KBPO4F (No. 9) | DFT-HSE06 | theoretical min. direct gap 8.24 eV
MgZrN2 (I41/amd) | r2SCANh | theoretical min. direct gap 1.62 eV | theoretical band gap with SOC 1.60 eV | crystal density 5.24 g/cm³ | ΔE vs. competing phases -123 meV atom⁻¹
NaSrP (F-43m) | DFT-HSE06 | theoretical min. direct gap 2.50 eV
delafossite ScAgO2 (No. 166) | DFT-r2SCAN | theoretical min. direct gap 3.26 eV
NaNbS6 (Cc) | DFT-HSE06 | theoretical min. direct gap 2.58 eV
BiSbSe3 (No. 62) | HSE06+D3 | theoretical min. direct gap 1.27 eV | crystal density 7.25 g/cm³ | ΔE vs. competing phases -2 meV atom⁻¹
pyrophosphoryl fluoride (No. 63) | HSE06+D3 | theoretical min. direct gap 8.02 eV | crystal density 2.24 g/cm³ | ΔE vs. competing phases 26 meV atom⁻¹
PbBaO2 (No. 15) | DFT-HSE06 | theoretical min. direct gap 2.65 eV | theoretical band gap with SOC 2.58 eV
HfPbS3 (No. 62) | DFT-HSE06 | theoretical min. direct gap 2.17 eV
rhombohedral Bi2Te3 (R-3m), no spin | r2SCAN+rVV10 | theoretical min. direct gap 0.69 eV [experimental value: Bi2Te3 (R-3m): smallest direct gap = 0.18 eV]
aluminum monoxycarbide (No. 166) | DFT-HSE06 | theoretical min. direct gap 1.76 eV
GaAuFe2Te4 (No. 121) | DFT-HSE06 | theoretical min. direct gap 1.73 eV